Task: estimate the HSE06 result for the (001) surface plane of ζ-Fe2N-type CV2 (10.0 Å thick layer).
Answer: work function Φ 3.26 eV

Q: What does r2SCAN+SOC give for a neutral Si-on-Au antisite (5-fold site) in YAu2Al4Si [P4/nmm] (32-atom cell)?
A: The N(E) within ~0.4 eV of E_F is 0.264 states/eV per atom.

Task: estimate the r2SCAN+rVV10 result for the (001) surface plane of Br5InNa4 [I4/m] (12.2 Å thick layer).
Answer: EA 1.54 eV

Q: What does r2SCAN+D3(BJ) give for neutral interstitial sulfur in Mo2S8TaV [P-6m2] (36-atom supercell) (remark: doubtful: the cells may differ in a second way, such as a distortion that only some of them made, so their differences needn't come from the stated change)?
A: The N(E) within ~0.4 eV of E_F is 0.276 states/eV per atom, the spin polarisation in the vicinity of the Fermi level is -21.15 %, the total spin moment per cell is 4.341 μ_B and the largest local magnetic moment (spin contribution) is 0.995 μ_B.

Task: estimate the PBEsol result for Al2FeGa4Y2 [I4/mmm].
Answer: crystallographic density D_x 5.953 g cm⁻³, average nearest-neighbor distance 2.525 Å, lattice parameter along the a axis 6.091 Å, cell length c 8.519 Å, average distance between Ga and its 5 nearest neighbours 2.642 Å and average distance between Al and its 5 nearest neighbours 2.630 Å

Task: estimate the TM result for the (010) surface plane of HfO2 [C2/m] (11.8 Å thick layer).
Answer: IP 6.50 eV

Task: estimate the r²SCAN result for inverse Heusler CoGeMn2 (remark: doubtful: it includes the strain energy of another functional's geometry).
Answer: enthalpy of formation 0.04 eV atom⁻¹

Task: estimate the r²SCAN result for Al2CuHf2Ni3 [P3m1].
Answer: N(E) within ~0.4 eV of E_F 0.452 states/eV per atom

Task: estimate the HSE06 result for Mo2P3 [P-6m2].
Answer: N(E) within ~0.4 eV of E_F 0.156 states/eV per atom

Task: estimate the HSE06 result for the (001) surface of Sc2As [P4/nmm] (7.4 Å film).
Answer: calculated band gap 0.00 eV

Task: estimate the HSE06 result for Ti3Pt4Bi4 [I-42m].
Answer: enthalpy of formation -0.67 eV atom⁻¹

Q: What does HSE06 give for a neutral Li interstitial in Mn2CrGeS6 [R3] (30-atom cell)?
A: The N(E) within ~0.4 eV of E_F is 0.265 states/eV per atom, the spin polarisation in the vicinity of the Fermi level is 33.07 %, the total spin moment per cell is 33.38 μ_B and the largest local magnetic moment (spin contribution) is 4.278 μ_B.